With ωB97X-D3(BJ), we obtain for gaseous TePhCl (name: chloro(phenyl)tellurium) a Te Hirshfeld charge of 0.18 e, a Hirshfeld charge on the phenyl ligand of 0.00 e and a Cl Hirshfeld charge of -0.18 e.

With ωB97X-D3(BJ), we obtain for gaseous TeCl(OSiMe3)⁻ (doublet, anion of: chloro(trimethylsiloxo)tellurium) a Te Hirshfeld charge of 0.03 e, a Cl Hirshfeld charge of -0.54 e, a Hirshfeld charge on the OSiMe3 ligand of -0.49 e, a Hirshfeld atomic spin population of tellurium of 0.85, a Hirshfeld atomic spin population of chlorine of 0.06 and a Hirshfeld group spin population of OSi(CH3)3 of 0.10.